DFT results

MACE-MPA-0 (machine-learned potential) gives FeGaMnPt (space group F-43m) a min. optical phonon freq. at Γ (imag. as negative) of 144.2 cm-1.
r²SCAN gives ClFO6Sc2Te2 (space group Pm) a min. optical phonon freq. at Γ (imag. as negative) of 50.75 cm-1, a one-third of the trace of the high-frequency dielectric tensor of 3.442 and an orientationally averaged refractive index in the long-wavelength limit of 1.855.